Simulation summary

Lu₆WO₁₂ in #148 by HSE06 → computed largest energy gap near the Fermi level 4.249 eV, computed energy gap between occupied and unoccupied states 4.249 eV
La2CoSi in R3m, Gd substituting for La (site 1 of 2), 1 in 14 by PBEsol → cell parameter a 4.032 Å, c 22.52 Å, average distance from the dopant site to its 6 nearest neighbors 2.899 Å, per-atom volume change ΔV/V0 -0.898 %
Hf₂TaMoGe₂ in #26 by MACE-MPA-0 (machine-learned potential) → incompressibility 179 GPa
Nb₄VC₅, (110) thin film, approximately 9 Å thick, {321} in cubic notation by r2SCAN → density of states N(E) averaged over approximately EF ± 0.2 eV 0.404 states/eV per atom